rev-vdW-DF2 predicts that a 2D form of HfSSe [C2/c] (1 layer thick) has an electron affinity (EA) of 5.21 eV.
HSE06 predicts that the (11-20) surface of MgCdSTe [R3m] (6.5 Å film) has an electron affinity (EA) of 3.35 eV.
r2SCAN gives V4SiSe8(0 0 1) surface [F-43m] (5.0 Å slab) (remark: doubtful) an electron affinity (EA) of 4.78 eV.
r2SCAN+D3(BJ) gives NaCaP(1 1 0) surface [F-43m] (9.5 Å slab) an electron affinity (EA) of 2.26 eV.
LDA predicts that Li2HgSiSe4(1 0 0) surface [I-42m] (8.6 Å slab) has an electron affinity (EA) of 4.38 eV.
PBEsol predicts that the (110) surface of thortveitite-type Ca2As2O7 [C2/m] (16.6 Å film) (remark: doubtful: the cells may differ in a second way, such as a distortion that only some of them made, so their differences needn't come from the stated change) has an electron affinity (EA) of 3.02 eV.
HISS gives HfTi2VO8(0 0 1) surface [Immm] (9.9 Å slab) an electron affinity (EA) of 5.30 eV.
r2SCAN gives triclinic cupric tungstate(1 1 0) surface [P-1] (10.3 Å slab) (remark: not the ground state) an electron affinity (EA) of 6.04 eV.
PBEsol gives ordered Mg0.2Cd0.8O(1 1 0) surface [I4/mmm] (6.9 Å slab) an electron affinity (EA) of 4.64 eV.
PBEsol gives Sr2CdO3(10-10) surface [P-3m1] (15.4 Å slab) (remark: doubtful: the cells may differ in a second way, such as a distortion that only some of them made, so their differences needn't come from the stated change) an electron affinity (EA) of 2.24 eV.
TASK gives a 2D form of AcFBrI [R3m] (2 ML) (remark: doubtful) an electron affinity (EA) of 1.78 eV.
HSE06 predicts that V substituting for Zr in a sheet of Hf2ZrS4Se2 (1 in 4) has an electron affinity (EA) of 5.45 eV.